Computed values

gas-phase reaction Zr(tBu)4 → ZrH(tBu)3 + Me2C=CH2; ωB97M(2)//PBE0-D3(BJ) (remark: not checked against measurements); enthalpy of reaction at 298 K 87.2 kJ mol⁻¹
gas-phase reaction GaH2(NCO) → GaH2 + NCO; a collision-limit estimate on ωB97M(2)//PBE0-D3(BJ) (remark: not checked against measurements); upper limit of log10 k∞ (k∞ in s⁻¹) at 200 °C -32.1; upper limit of log10 k∞ (k∞ in s⁻¹) at 300 °C -23.4; upper limit of log10 k∞ (k∞ in s⁻¹) at 400 °C -17.3
the reaction cyclo[CH2CH2CH2CH2CH]* → cyclo[CH2CH2CH2CHCH]* + H* on Ni(111); harmonic transition-state theory on r2SCAN+rVV10//rev-vdW-DF2 (remark: the same calculation in rev-vdW-DF2 missed its lab check on barriers); decadic logarithm of the forward rate coefficient in s⁻¹ at 200 °C 12.2; decadic logarithm of the forward rate coefficient in s⁻¹ at 300 °C 12.4; decadic logarithm of the forward rate coefficient in s⁻¹ at 400 °C 12.5; log₁₀(k_−1/s⁻¹), reverse step, per site with θ = 1 for each reacting adsorbate, T = 300 °C 7.4
cubic diamond (C), Alᵢ migration, path: the lowest for long-range travel, charge +3; HSE (remark: the same calculation in r2SCAN missed its lab check); lowest principal value of the migration dipole tensor, P_saddle − ⟨P_ground⟩ with the ground state averaged over its orientations (positive when it dilates the lattice) -19.5 eV; intermediate principal component of the activation elastic dipole, saddle point minus orientation-averaged ground state (positive if it expands the crystal) 16.2 eV; largest principal value of the saddle-point elastic dipole tensor relative to the orientationally averaged ground-state dipole tensor (positive for lattice expansion) 16.2 eV
bromellite (BeO), C substitutional on Be (C_Be); DD-RSH-CAM; distance between C and its nearest neighbor O in the -4 charge state 1.43 Å; off-center distance of the C dopant, charge state -4 1.75 Å
gaseous ZrCl3(NHtBu)⁺, doublet, cation of: (tert-butylamido)trichlorozirconium; ωB97X-D3(BJ); Hirshfeld charge on Zr 0.73 e; least positive chlorine partial atomic charge (Hirshfeld) -0.09 e; maximum Hirshfeld partial charge among the Cl atoms -0.08 e; Hirshfeld charge on the tert-butylamido ligand 0.54 e; Hirshfeld spin density on Zr 0.04; minimum Cl atomic spin population (Hirshfeld) 0.00
freestanding (010)-oriented antipolar Pbca HfO₂ thin film with a thickness of 2 cation layers, indexed on a 10.0 × 5.2 × 5.0 Å cell, bare; r2SCAN+rVV10 (remark: not checked against measurements; the film left that phase as it relaxed, and what it became depends on the search); surface excess energy per unit area relative to the parent crystal, averaged over both sides 1.713 J m-2; energy with respect to the bulk monoclinic (P21/c) phase 1368.5 meV per cation; absolute difference in E_vac between the top and bottom surfaces 0.00 eV
5-atom In cluster adsorbed on H-passivated Si(100)-2×1, one H bonded to every dimer atom, lowest flat-lying form; r2SCAN+rVV10 (remark: the flat form isn't level); minimum intra-cluster In-In bond length 3.08 Å; shortest adsorbate–H(surface) distance 2.17 Å; cluster net charge from Bader analysis 1.05 e; cluster-projected net spin moment, Hirshfeld scheme 0.7 μB; metal–support adhesion energy of the whole cluster, with the free cluster held in its adsorbed shape (positive if bound) 1.59 eV
ZrF₄ + Al(CH₃)₂Cl → ZrClF₃ + Al(CH₃)₂F (gas-phase ligand exchange); PW6B95-D3(BJ)//ωB97X-D3(BJ) (remark: not checked against measurements); ΔH_rxn at 298 K -1.9 kJ mol⁻¹
(111)-oriented polar orthorhombic Hf₀.₅Zr₀.₅O₂ (space group Pca2_1) between short-circuited (0001)-oriented ruthenium electrodes, 6 cation planes thick, ordered alloy, hcp Ru strained to fit the film, abrupt single-domain model, polarization counted from cubic fluorite, with 1/4 O removed for each outermost cation at its top interface, polarized away from the top interface, at the interface that the polarization points away from; r2SCAN+rVV10 (remark: not checked against measurements); distance along the interface normal from the film's last cations to the 1st electrode layer 2.73 Å; electrode rumpling (first atomic layer) 0.13 Å; Bader charge per unit area of the electrode half nearer the interface -0.54 e/nm²; average Bader charge of the film's outermost O atoms -1.26 e; furthest extent of the film's oxygen beyond its last cation layer towards the electrode 0.73 Å
nitrogen incorporated in place of oxygen in an amorphous oxide of In, Ga and Zn in the atomic ratio 2:1:2, at an O site originally bonded to Zn at 1.98 Å, In at 2.08 Å, In at 2.09 Å; r²SCAN (remark: a learned potential made the glass; not checked against measurements, and a related check on crystals missed; a single hole may be bound too weakly; one site in one model); (+1/0) level's depth below the conduction band minimum 0.86 eV; (0/-1) level's depth below the conduction band minimum 0.23 eV; (+1/0) level relative to the valence band maximum 0.25 eV; (0/-1) level relative to the valence band maximum 0.89 eV
gaseous AsCl3; PBE0-D3(BJ); molecular dipole moment 1.55 D; energy of the highest-lying occupied molecular orbital -8.65 eV; theoretical HOMO–LUMO gap 6.75 eV; ZPE 10.1 kJ mol⁻¹; standard molar entropy at 298 K 327 J/(mol K); harmonic ν̃ of the most intense IR band 393 cm⁻¹
hexagonal Si2 V1 (P6₂22, No. 180), off-center O on Si's site; LAK + defect scattering theory (remark: not checked against measurements; only the initial slope, as a whole at.% may add far less); Tr(Δρ_0)/(3c) (c → 0) 74.2 μΩ cm per at.%
a-In-Ga-Zn-O (In:Ga:Zn = 1:3:6) containing an O_i defect, at a site where it rests at charge 0 as a peroxide ion, with O bonded to Ga at 1.95 Å, Zn at 2.00 Å, Zn at 2.23 Å, and O bonded to In at 2.31 Å, In at 2.36 Å; HISS (remark: a learned potential made the glass; not checked against measurements, and a related check on crystals missed; a single hole may be bound too weakly; one site in one model; includes a lasting rearrangement of the glass); effective correlation energy U -1.13 eV
gas-phase dissociative electron attachment e⁻ + NbMe4 → NbMe3 + CH3⁻; CCSD(T)//ωB97X-D3(BJ) (remark: not checked against measurements); thermochemical threshold at 0 K 2.83 eV
gas-phase reaction SiH3CH2CHCH2 → CH3CHCH2 + SiH2; r2SCAN+rVV10//PBE0-D3(BJ) (remark: the same calculation in ωB97M-V missed its lab check on main-group barriers); Eyring activation enthalpy at 298 K (single step) 260.9 kJ mol⁻¹
gaseous WCpH, name: (cyclopentadienyl)hydridotungsten; r2SCAN-D4//ωB97X-D3(BJ) (remark: not checked against measurements); VIE 6.43 eV; IE_ad 6.27 eV; vertical EA 0.69 eV; electron affinity (adiabatic) 0.74 eV; vertical detachment energy of the anion 0.72 eV
electron attachment to an isolated CHF₂OCH₃ molecule with dissociation into neutral CHF₂O and the CH₃⁻ anion, parent molecule: difluoromethyl methyl ether; PBE0-D3(BJ)//ωB97X-D3(BJ) (remark: not checked against measurements); thermochemical threshold at 0 K 3.81 eV
neutral Na atom interacting with a neutral Sr atom in vacuum, lowest electronic state found, classical scattering by the repulsive part of the potential, by centre-of-mass energy; scalar-relativistic Hartree-Fock (remark: not checked against measurements); σ_m at 100 eV 3.55 Å²; σ_m at 300 eV 1.91 Å²; σ_m at 1000 eV 0.940 Å²; σ_m at 3000 eV 0.424 Å²
AlMe3 adsorbed on dried amorphous SiO2, with strained, exposed Si and 1.4 free OH per nm², coverage 0.69 per nm², intact; RPA@PBEsol//r2SCAN+rVV10 (remark: not checked against measurements; partly dissociated, with a bond stretched by over 18%; one small patch, and a learned potential made the glass; counts from the monomer, though the vapour can be largely dimers; the surface is metastable, as it has a lower form; at best metastable, as a reacted form is lower in r2SCAN+rVV10); adsorbate binding energy E_b (more negative = stronger binding) -1.28 eV
neutral Mn atom interacting with a neutral Se atom in vacuum, lowest electronic state found, relative to the separate atoms; scalar-relativistic r2SCAN (remark: not checked against measurements); pair interaction energy at an interatomic distance of 1.2 Å 42.11 eV; pair interaction energy at an interatomic distance of 1.3 Å 25.92 eV; pair interaction energy at an interatomic distance of 1.4 Å 15.31 eV; pair interaction energy at an interatomic distance of 1.5 Å 8.308 eV; pair interaction energy at an interatomic distance of 1.6 Å 3.686 eV; pair interaction energy at an interatomic distance of 1.8 Å -1.226 eV
Ru in place of one W atom 4.4 Å below the W(110) surface; r2SCAN+rVV10 on rescaled rev-vdW-DF2 geometries (remark: the same calculation in rev-vdW-DF2 missed its lab check on pure metals); substitutional formation energy E_form (Ru supplied by solid ruthenium, W removed to solid tungsten) 0.85 eV
gaseous Rh(acac)(chd)⁻, anion of: (acetylacetonato)(1,3-cyclohexadiene)rhodium; ωB97M-V//ωB97X-D3(BJ); multiplicity of the most stable spin state 2
hydroxylated α-Al₂O₃(0001) with a bridging OH density of 15.3 nm⁻², gain peak (mostly the antisymmetric C-H stretch of CH3 bonded to Si; the higher in wavenumber of 2 such) in the infrared difference spectrum (after less before, reacting groups only, field normal to the surface, 20 cm-1 line width) of the step O-H* + SiMe2(NMe2)2 → O-SiMe2(NMe2)* + HNMe2, 1.4 nm² cell; r2SCAN+rVV10 (remark: such values missed their lab check in r2SCAN+rVV10; the product may have lower forms); harmonic vibrational frequency 3109 cm⁻¹